Calculated properties

With DFT (PBEsol), we obtain for rhombohedral TiHfC in R3m, #160 an average DOS within approximately ±0.4 eV of the Fermi level of 0.460 states/eV per atom.